Calculated properties

Crystal	System	Method	Remark	ETS relative to the gas-phase reactant [eV]
reaction Ru(Me-amd)2(CO)2* → Ru(Me-amd)(CO)2* + Me-amd* on Ru(0001) precovered with 13.2 Al per nm²	1.59 nm² cell, Me-amd: N,N'-dimethylacetamidinate	rev-vdW-DF2	this method missed its lab check on clean surfaces' barriers; the surface itself rearranges; the search may have missed a lower arrangement of the layer; DFT didn't follow the whole path	-1.53
loss of one O atom from adsorbed MoOCl4 to the Mo(321) surface, leaving MoCl4* and O*, at an aluminum precoverage of 5.4 atoms per nm²	cell cross-section 1.11 nm^2	optB88-vdW//rev-vdW-DF2	the same calculation in rev-vdW-DF2 missed its lab check on clean surfaces' barriers	-4.86
CH3OH* → CH3O* + H* on acac-precovered Rh(111) (1.3 acac/nm²)	1.57 nm² cell, acac: acetylacetonate	optB88-vdW//rev-vdW-DF2	the same calculation in rev-vdW-DF2 missed its lab check on clean surfaces' barriers; any barrier to entering the layer is left out	0.06